According to PBE against the same structure, CsCl-type AgLi (Pm-3m) (compare: structure) has an energy with respect to the lower-energy polymorph reported for the trial (PBE) of 1 meV atom⁻¹.

According to PBE against the same structure, MgTeO4 (Cmmm) (compare: structure) has an energy with respect to the lower-energy polymorph reported for the trial (PBE) of 18 meV atom⁻¹.

According to PBE against the same structure, RhO(OH) (rhodium oxyhydroxide) (R3m) (compare: structure) has an energy with respect to the lower-energy polymorph reported for the trial (PBE) of 27 meV atom⁻¹.

At the PBE against the same structure level, PdBi2 (I4/mmm) (compare: structure) shows an energy with respect to the lower-energy polymorph reported for the trial (PBE) of 51 meV atom⁻¹.